Computed values

HSEsol run on MgCd4S3Te2 [No. 160] finished: calculated smallest direct gap = 0.925 eV, hole effective mass (harmonic mean over directions) = 0.343 m0